Relaxed structures from a DFT study of the gas-phase abstraction AlH(CH3)2 + Br → Al(CH3)2 + HBr

They can include metastable forms and fragments. Learned potentials proposed many of the starting structures.

The reactants' complex (1 Al, 1 Br, 2 C and 7 H atoms, doublet), relaxed in ωB97X-D3(BJ):
11
pbc="F F F"
Al -0.08 -0.976 -0.136
C 1.541 -0.013 -0.618
H 2.316 -0.731 -0.938
H 1.955 0.55 0.235
H 1.379 0.688 -1.453
C -1.414 0.92 0.521
H -0.737 1.298 1.292
H -1.415 1.403 -0.461
H -2.306 0.371 0.835
H -1.15 -1.507 -1.179
Br -0.09 -2.003 1.903
